Computed values

1. tetragonal WSi2 (I4/mmm), carbon hopping between interstitial positions, in the fastest direction, within the (001) plane, under 1 bar each of CH4 and H2, as if the solution stayed dilute and no compound formed: PBEsol + harmonic transition-state theory on rescaled r²SCAN geometries and vibrations (remark: not checked against measurements) log10 permeability in atoms/(m·s) at 100 °C -57.8, log10 permeability in atoms/(m·s) at 400 °C -19.7, log10 permeability in atoms/(m·s) at 800 °C -1.7
2. reaction Ir(hfac)(CO)2(g) + 4 H2O(g) → Ir(s) + CF3CHO(g) + 2 CO2(g) + 3 CO(g) + 5/2 H2(g) + 3 HF(g), hfac: hexafluoroacetylacetonate: r²SCAN+rVV10//rev-vdW-DF2 (remark: this method missed its lab check, putting depositions too far uphill) reaction energy without zero-point or thermal corrections 3.51 eV, reaction free energy at 200 °C with each gas at 1 bar -1.75 eV, reaction free energy at 300 °C with each gas at 1 bar -2.68 eV, reaction free energy at 400 °C with each gas at 1 bar -3.61 eV
3. cubic BaZrO3(110) slab (Pm-3m), cubic perovskite structure, 17.8 Å slab, with a stepped cut in a cell of 5.95 × 8.41 Å, for the O atom 2.30 Å below the outermost atom: r2SCAN q_Bader -1.42 e, minimum O-Zr distance 2.094 Å
4. O diffusion along the coincidence interface of Ru(0001) with β-Si3N4(0001), matched at 25:3 surface cells, rotated by 30°, Si3N4 strained by 2.6% and 2.6%: r2SCAN (remark: this method missed its lab check; an idealized interface) Em(O_i) along [2-1-10] 2.19 eV, Em(O_i) along [01-10] 2.19 eV
5. bare AlN(10-10), surface Al atom (bonded to 4 N, and to Zr of the adsorbate; 1.0 Å below the adsorbate-free surface's top heavy atom) beside reacted ZrCp(NMe2)3 (split into C9H17N2Zr (on Al and N) and C2H6N (on Al)), coverage 0.59 per nm²: HSE06 ΔSCF on r²SCAN+rVV10 geometries (remark: its lab check passed, but had no case like this; other products may be lower) aluminum 2p3/2 core-electron binding energy shift (ΔCEBE) from the same level in the substrate 0.20 eV
6. amorphous In-Ga-Zn oxide (In:Ga:Zn = 2:1:3), O atom (bonded to 1 Ga and 3 Zn; 2.79 Å from the defect) at interstitial H (charge +1; as a hydroxyl; nearest metals In at 2.4 Å, Zn at 2.4 Å, Zn at 2.5 Å, Zn at 2.6 Å and Zn at 2.7 Å): r2SCAN (remark: not checked against measurements; a learned potential made the glass; without the cell's charged background, about 0.2 eV higher per unit of positive charge; with the core hole its sign may differ) initial-state O 1s binding energy relative to the average for oxygen in the defect-free film 0.24 eV, initial-state O 1s core-level shift (CLS) from the same atom's binding energy in the pristine structure -0.04 eV
7. B diffusion along the Σ17 (530)[001] symmetric tilt grain boundary in bcc Mo: r2SCAN (remark: this method missed its lab check) relative energy of substitutional B, referenced to the most stable B state there 1.68 eV, E(B_i) − E(most stable B state there) 0.00 eV
8. aqueous conversion of [Ce(NCS)(H2O)7]²⁺ (dodecahedral, doublet, ligand bound by 1 N) to [Ce(NCS)(H2O)8]²⁺ (capped square antiprismatic, doublet, ligand bound by 1 N), balanced by liquid water; ligand, in any protonation state: thiocyanate: r²SCAN-D4/SMD//B3LYP-D4 with no outer waters (remark: not checked against measurements; Ce's f orbital was held fixed, which can move it by several kJ/mol) standard Gibbs energy change at 25 °C -1.3 kJ mol⁻¹
9. diffusion of the interstitial F along the coincidence interface of Si-terminated CoSi2(111) with β-Si3N4(0001), matched at 4:1 surface cells, rotated by 0°, Si3N4 strained by -1.2% and -1.2%: r2SCAN (remark: this method missed its lab check; an idealized interface; some host atoms leave their sites in the lowest form; depends on the coverage, as the cell is narrow) E_seg relative to the same defect in bulk CoSi2 (negative = bound) -1.82 eV
10. tetragonal Sn (I41/amd), white-tin-type structure, in shear on (010) along [100], other stresses relaxed: RPBE (remark: the structure may change to another form before the highest stress) shear stress (true) at 12.2% applied shear strain 1.54 GPa, shear stress (true) at 13.1% applied shear strain 1.57 GPa, shear stress (true) at 14% applied shear strain 1.56 GPa, shear stress (true) at 15.8% applied shear strain 1.54 GPa, shear stress (true) at 17.5% applied shear strain 1.44 GPa
11. amorphous In-Ga-Zn-O (In:Ga:Zn = 10:1:1), O atom (bonded to 2 In, 1 Ga and 1 Zn; 3.33 Å from the defect) at an O vacancy (charge 0; the missing O was bonded to 2 Ga and 1 Zn; nearest metals Ga at 1.5 Å, Ga at 1.7 Å, Zn at 2.1 Å, Ga at 3.2 Å and In at 3.5 Å): r2SCAN (remark: not checked against measurements; a learned potential made the glass; it may ionize in a larger cell; with the core hole its sign may differ) initial-state O 1s binding energy relative to the average for oxygen in the defect-free film -0.15 eV, initial-state O 1s core-level shift (CLS) from the same atom's binding energy in the pristine structure -0.09 eV
12. wurtzite GaN, Mn_Ga–V_N, net spin 4 μB at charge +3 and 3 μB at charge +2: HSE06 + one-dimensional multiphonon theory (remark: the repulsion is overstated; such values missed their lab check badly, and real capture can be far faster) direct nonradiative multiphonon hole capture cross section at room temperature, initial charge state +2 7.7e-20 cm², direct nonradiative multiphonon hole capture cross section at T = 150 K, initial charge state +2 2.1e-21 cm², direct nonradiative multiphonon hole capture cross section at T = 450 K, initial charge state +2 3.9e-19 cm², hole capture coefficient Cp at room temperature by direct multiphonon capture, initial charge state +2 7.8e-13 cm³/s, thermal activation energy of σp near 300 K, hole capture by the defect in charge state +2 0.12 eV
13. SiH3SiH2 adsorbed on the CH3-precovered Si-terminated NbSi2(10-12) surface (7.8 CH3/nm²), 1.53 nm² cell: r²SCAN+rVV10//rev-vdW-DF2 (remark: the same calculation in rev-vdW-DF2 missed its lab check on clean surfaces; the surface itself rearranges; the layer rearranges into a higher form than its reference, and a lower one may exist; an adsorbed state may be short-lived; may include a further rebuilding of the surface; the clean surface was searched harder than the layer) adsorption energy penalty vs. the clean surface (positive = weaker binding) 1.16 eV
14. the gas-phase dissociative electron attachment e⁻ + PCl2(NiPr2) → PCl2⁻ + NiPr2: PBE0-D3(BJ)//ωB97X-D3(BJ) (remark: not checked against measurements) thermodynamic energy threshold E_thr at 0 K 1.47 eV
15. α-Al2O3, N_O–Zn_Al, in its lowest form at each charge: HSE06 (remark: the pair may not be bound; not checked against measurements) V_rel (q = -2, EF = VBM) 10.2 Å³, ΔV_rel (q = -2, EF = EC) -6.2 Å³, change in formation energy per unit tensile biaxial strain in the (001) plane for charge state -2 with the Fermi level at the valence band maximum -445 meV/%, strain derivative of the defect formation energy for uniaxial stress along [100] (tensile strain positive), charge state -2, EF at the VBM, minimum over defect orientations -164 meV/%, strain coefficient of the formation energy (tension positive) for uniaxial loading along [100] with free lateral relaxation, most positive over orientations, charge -2, Fermi level at EV -148 meV/%
16. monoclinic Ga2O3, Be_Ga–Be_Ga, charge -1, spin 1/2, on the Ga site with 4 O at a mean 1.84 Å and the Ga site with 4 O at a mean 1.84 Å, about Cs symmetry, nucleus: Be with 4 O at 1.64 to 1.81 Å, part of the defect, 1.81 Å from the atom with the most spin, mean of 2 alike: HSE06 isotropic hyperfine coupling constant for ⁹Be 3.14 MHz, ⁹Be anisotropic hyperfine parameter b (A∥ = a + 2b) -1.22 MHz, ⁹Be quadrupole coupling constant 0.81 MHz, nuclear quadrupole coupling asymmetry η 0.50, Voronoi spin population of the atom -0.008 electrons, spin-up minus spin-down s occupation in the atom's PAW sphere -0.002 electrons